Simulation summary

r²SCAN+rVV10 run on SrCa3Ni [Pmn2_1] finished: real dielectric function ε_1(633 nm) = -9.4, imaginary part of the dielectric constant at a wavelength of 633 nm = 8.0